{"formula": "Ni8Zn3Si13", "sg": "F-43m", "case": "(111) surface, slab: large", "xc": "r²SCAN", "DFT-r2SCAN H2O adsorption energy [eV]": -0.64, "DFT-r2SCAN NH3 adsorption energy [eV]": -0.98, "adsorption energy of H2O relative to that of NH3 at the r²SCAN level [eV]": 0.34}
{"formula": "Na3SbO", "sg": "P21", "xc": "r2SCAN+rVV10", "cell volume per atom [A^3/atom]": 21.2}
{"formula": "Ba3Ir2O9", "sg": "P-3m1", "xc": "HSE06", "calculated energy band gap [eV]": 1.98}
{"formula": "MgSc4Al6O16", "sg": "C2", "xc": "r²SCAN", "total magnetic moment per atom [μ_B/atom]": 0.00}
{"formula": "Na2Ca2Y3Bi4Se2", "sg": "R-3m", "case": "NM calculation", "xc": "r2SCAN+rVV10", "calculated energy band gap [eV]": 0.00}
{"formula": "Al8NbMo3N16H8", "sg": "Pmm2", "xc": "r²SCAN", "surface energy for the energetically favored orientation and termination [J/m2]": 0.29}
{"formula": "Ac3GeS2", "sg": "C2/c", "xc": "r²SCAN", "shear modulus [GPa]": 38, "Young's modulus E [GPa]": 95}
{"formula": "K5Na24", "sg": "I-43m", "xc": "r²SCAN", "B0 [GPa]": 6}